First-principles data

DFT-HSE06 gives Cr on Si's site in 4H-SiC (P63mc) (in its lowest form at each charge) (remark: not checked against measurements) an ε(0/-1) − E_VBM at ΔV/V = -1.5% (hydrostatic) of 2.462 eV, an ε(0/-1) − E_VBM at ΔV/V = +1.5% (hydrostatic) of 2.367 eV, a CTL (0/-1) referenced to the valence band edge, -2% in-plane biaxial strain on (001) of 2.500 eV, a CTL (0/-1) referenced to the valence band edge, +2% in-plane biaxial strain on (001) of 2.147 eV, an ε(0/-1) − E_VBM for the lowest-energy orientation under [100] uniaxial stress at -1% strain of 2.352 eV and an ε(0/-1) − E_VBM for the lowest-energy orientation under [100] uniaxial stress at +1% strain of 2.312 eV.

DFT-HSE06 gives an O–H defect pair (O_{N}–H_{i}) in AlN (lowest formation energy configuration for each q) (remark: the pair may not be bound; not checked against measurements) an ε(+2/0) − E_VBM at ΔV/V = -1.5% (hydrostatic) of 2.396 eV, an ε(+2/0) − E_VBM at ΔV/V = +1.5% (hydrostatic) of 2.450 eV, a CTL (+2/0) referenced to the valence band edge, -2% in-plane biaxial strain on (001) of 2.483 eV, a CTL (+2/0) referenced to the valence band edge, +2% in-plane biaxial strain on (001) of 2.336 eV, an ε(+2/0) − E_VBM for the lowest-energy orientation under [100] uniaxial stress at -1% strain of 2.442 eV and an ε(+2/0) − E_VBM for the lowest-energy orientation under [100] uniaxial stress at +1% strain of 2.410 eV.

DFT-HSE06 predicts that Pd on Si's site in α-quartz SiO2 (P3221) (in its lowest form at each charge) (remark: the spin is unsure; the supercell may bias an open shell's anisotropy; not checked against measurements) has an ε(0/-1) − E_VBM at ΔV/V = -1.5% (hydrostatic) of 2.745 eV, an ε(0/-1) − E_VBM at ΔV/V = +1.5% (hydrostatic) of 2.643 eV, a CTL (0/-1) referenced to the valence band edge, -2% in-plane biaxial strain on (001) of 2.920 eV, a CTL (0/-1) referenced to the valence band edge, +2% in-plane biaxial strain on (001) of 2.494 eV, an ε(0/-1) − E_VBM for the lowest-energy orientation under [100] uniaxial stress at -1% strain of 2.755 eV and an ε(0/-1) − E_VBM for the lowest-energy orientation under [100] uniaxial stress at +1% strain of 2.668 eV.

DFT-HSE06 gives Rh at an interstitial site (Rh_{i}) in β-Si3N4 (lowest formation energy configuration for each q) (remark: the supercell may bias an open shell's anisotropy; not checked against measurements) an ε(+1/0) − E_VBM at ΔV/V = -1.5% (hydrostatic) of 3.124 eV, an ε(+1/0) − E_VBM at ΔV/V = +1.5% (hydrostatic) of 3.119 eV, a CTL (+1/0) referenced to the valence band edge, -2% in-plane biaxial strain on (001) of 3.056 eV, a CTL (+1/0) referenced to the valence band edge, +2% in-plane biaxial strain on (001) of 3.167 eV and an ε(+1/0) − E_VBM for the lowest-energy orientation under [100] uniaxial stress at +1% strain of 3.090 eV.

DFT-HSE06 gives N on the O site (NO) in o-HfO2 (No. 29) (lowest formation energy configuration for each q) (remark: the supercell may bias an open shell's anisotropy; not checked against measurements) an ε(+1/0) − E_VBM at ΔV/V = -1.5% (hydrostatic) of 1.752 eV, an ε(+1/0) − E_VBM at ΔV/V = +1.5% (hydrostatic) of 1.872 eV, a CTL (+1/0) referenced to the valence band edge, -2% in-plane biaxial strain on (001) of 1.745 eV, a CTL (+1/0) referenced to the valence band edge, +2% in-plane biaxial strain on (001) of 1.880 eV, a (+1/0) charge transition level above the VBM at -1% strain under uniaxial stress along [100] of 1.833 eV and a (+1/0) charge transition level above the VBM at +1% strain under uniaxial stress along [100] of 1.788 eV.

DFT-HSE06 gives a Sn–C defect pair (Sn_{Si}–C_{i}) in Si (lowest formation energy configuration for each q) an ε(+1/0) − E_VBM at ΔV/V = -1.5% (hydrostatic) of 0.294 eV, an ε(+1/0) − E_VBM at ΔV/V = +1.5% (hydrostatic) of 0.315 eV, a (+1/0) transition level above the valence band maximum under -2% biaxial (001) in-plane strain, for the lowest-energy orientation of 0.150 eV, a (+1/0) transition level above the valence band maximum under +2% biaxial (001) in-plane strain, for the lowest-energy orientation of 0.109 eV, an ε(+1/0) − E_VBM for the lowest-energy orientation under [110] uniaxial stress at -1% strain of 0.226 eV and an ε(+1/0) − E_VBM for the lowest-energy orientation under [110] uniaxial stress at +1% strain of 0.265 eV.

DFT-HSE06 gives a germanium–oxygen divacancy (VGe–VO) in rutile GeO2 (No. 136) (lowest formation energy configuration for each q) (remark: the supercell may bias an open shell's anisotropy; not checked against measurements) an ε(-1/-2) − E_VBM at ΔV/V = -1.5% (hydrostatic) of 1.592 eV, an ε(-1/-2) − E_VBM at ΔV/V = +1.5% (hydrostatic) of 1.540 eV, a CTL (-1/-2) referenced to the valence band edge, -2% in-plane biaxial strain on (001) of 1.609 eV, a CTL (-1/-2) referenced to the valence band edge, +2% in-plane biaxial strain on (001) of 1.530 eV, an ε(-1/-2) − E_VBM for the lowest-energy orientation under [100] uniaxial stress at -1% strain of 1.588 eV and an ε(-1/-2) − E_VBM for the lowest-energy orientation under [100] uniaxial stress at +1% strain of 1.575 eV.

DFT-HSE06 predicts that Sb on the N site (SbN) in GaN (lowest formation energy configuration for each q) (remark: not checked against measurements) has an ε(+1/0) − E_VBM at ΔV/V = -1.5% (hydrostatic) of 1.027 eV, an ε(+1/0) − E_VBM at ΔV/V = +1.5% (hydrostatic) of 0.997 eV, a CTL (+1/0) referenced to the valence band edge, -2% in-plane biaxial strain on (001) of 1.072 eV, a CTL (+1/0) referenced to the valence band edge, +2% in-plane biaxial strain on (001) of 1.039 eV, an ε(+1/0) − E_VBM for the lowest-energy orientation under [100] uniaxial stress at -1% strain of 1.036 eV and an ε(+1/0) − E_VBM for the lowest-energy orientation under [100] uniaxial stress at +1% strain of 1.008 eV.

DFT-HSE06 predicts that a C–H defect pair (C_{O}–H_{i}) in monoclinic ZrO2 (lowest formation energy configuration for each q) (remark: not checked against measurements) has an ε(+3/+1) − E_VBM at ΔV/V = -1.5% (hydrostatic) of 2.664 eV, an ε(+3/+1) − E_VBM at ΔV/V = +1.5% (hydrostatic) of 2.809 eV, a CTL (+3/+1) referenced to the valence band edge, -2% in-plane biaxial strain on (001) of 2.943 eV, a CTL (+3/+1) referenced to the valence band edge, +2% in-plane biaxial strain on (001) of 2.662 eV, a (+3/+1) charge transition level above the VBM at -1% strain under uniaxial stress along [100] of 2.709 eV and a (+3/+1) charge transition level above the VBM at +1% strain under uniaxial stress along [100] of 2.767 eV.

DFT-HSE06 gives an O–vacancy defect pair (ON–VB) in cubic BN (lowest formation energy configuration for each q) (remark: not checked against measurements) an ε(0/-1) − E_VBM at ΔV/V = -1.5% (hydrostatic) of 2.266 eV, an ε(0/-1) − E_VBM at ΔV/V = +1.5% (hydrostatic) of 2.231 eV, a (0/-1) transition level above the valence band maximum under +2% biaxial (001) in-plane strain, for the lowest-energy orientation of 1.977 eV, an ε(0/-1) − E_VBM for the lowest-energy orientation under [110] uniaxial stress at -1% strain of 2.186 eV and an ε(0/-1) − E_VBM for the lowest-energy orientation under [110] uniaxial stress at +1% strain of 2.186 eV.

DFT-HSE06 gives Sc on C's site in C (Fd-3m) (in its lowest form at each charge) (remark: the spin is unsure) an ε(+1/0) − E_VBM at ΔV/V = -1.5% (hydrostatic) of 0.794 eV, an ε(+1/0) − E_VBM at ΔV/V = +1.5% (hydrostatic) of 0.773 eV, a (+1/0) transition level above the valence band maximum under -2% biaxial (001) in-plane strain, for the lowest-energy orientation of 0.685 eV, a (+1/0) transition level above the valence band maximum under +2% biaxial (001) in-plane strain, for the lowest-energy orientation of 0.518 eV, an ε(+1/0) − E_VBM for the lowest-energy orientation under [110] uniaxial stress at -1% strain of 0.738 eV and an ε(+1/0) − E_VBM for the lowest-energy orientation under [110] uniaxial stress at +1% strain of 0.723 eV.